Calculated properties

Crystal, Space group, Case, Method, Remark, Electron affinity [eV], experiment
orthorhombic PSi, Cmc21, "freestanding sheet, 2-layer", PBE+D3(BJ), -, 4.00, -
CuPt-ordered GaInSb2 (11-20) surface, -, film 8.9 angstroms in thickness, DFT-PBE, -, 3.86, -
MoSeTe, R3m, "freestanding sheet, 1-layer slab", DFT-r2SCAN, doubtful, 4.34, -
Al4SSeTe2, -, freestanding sheet, revPBE+D3, doubtful, 3.38, -
AlCaInO4 (11-20) surface, R3m, film 5.1 angstroms in thickness, DFT-PBE, -, 3.28, -
InN (10-10) surface, -, film 6.2 angstroms in thickness, revPBE+D3(BJ), -, 4.20, InN (P63mc): electron affinity 5.8 eV (approximate)
Ga2SeTe, R3m, "freestanding sheet, 3-layer", DFT (LDA), doubtful, 4.27, -
As2Se3, P21/c, "freestanding sheet, 3-layer", HSE06@PBE, -, 3.79, -
BrClLi2 (110) surface, P4/mmm, film 5.3 angstroms in thickness, PBE+D3(BJ), -, 1.55, -
GeBi2Te4, R-3m, "sheet, 2 layers", r2SCAN+rVV10, -, 4.21, -
MoSTe, P63mc, "freestanding sheet, 1-layer slab", PBE+D3(BJ), doubtful, 3.27, -
BrCs2I (110) surface, P4/mmm, film 6.2 angstroms in thickness, PBE+SOC, -, 1.47, -
ScAl2N3, P-3m1, "(0001) surface, 12.7 Å film", DFT-PBE, -, 1.45, -
LiGaCl4, C2/m, "sheet, 1 layer", PBE+D3(BJ), -, 4.54, -
HgZn4Se3Te2, R3m, "(11-20) surface, 8.3 Å film", DFT-HSE06, -, 3.54, -
Sb4Se3Te3, Cm, "freestanding sheet, 1-layer slab", DFT (LDA), doubtful, 5.00, -